Crystal	Space group	System	Method	Remark	Isotropic hyperfine interaction with the ²⁹Si nucleus [MHz]	Silicon-29 dipolar hyperfine coupling constant (A∥ − A_iso)/2 [MHz]
3C-SiC	-	Si interstitial (Si_{i}), 3C polytype, charge +1, spin 1/2, about Cs symmetry, nucleus: Si with 4 C at 1.85 to 1.97 Å and 1 Si at 2.48 Å, 2.48 Å from the atom with the most spin, mean of 2 alike	PBEsol on HSE06 geometries	this charge is never the stable one; the state is in doubt; the isotropic part lacks core polarization	-25.6	-0.28
c-Si	-	C–C complex (C_{Si}–C_{i}), charge 0, spin 1, about D2d symmetry, nucleus: Si with 4 Si at 2.34 to 2.36 Å, 3.95 Å from the atom with the most spin, mean of 4 alike	r2SCAN on HSE06 geometries	the isotropic part lacks core polarization	1.51	-0.19
low quartz (SiO2)	-	C–P complex (C_{O}–P_{Si}), charge +1, spin 1, about C1 symmetry, nucleus: Si with 3 O at 1.60 to 1.61 Å and 1 C at 1.82 Å, 1.82 Å from the atom with the most spin	PBEsol on HSE06 geometries	the isotropic part lacks core polarization	24.6	1.12
β-Si3N4	P63/m	vacancy of Si next to interstitial O, charge -3, spin 1/2, about Cs symmetry, nucleus: Si with 4 N at 1.73 to 1.75 Å, 2.86 Å from the atom with the most spin	DD-PBE0 on HSE06 geometries	the isotropic part lacks core polarization	0.88	-0.67
monoclinic InGaZnO4	P2/m	Si–O complex (Si_{Ga}–O_{i}), Ga and Zn ordered in rows, charge 0, spin 1/2, about C1 symmetry, nucleus: Si with 5 O at 1.70 to 1.74 Å, part of the defect, 1.7 Å from the atom with the most spin	PBEsol on HSE06 geometries	this charge is never the stable one; the isotropic part lacks core polarization	25.6	0.85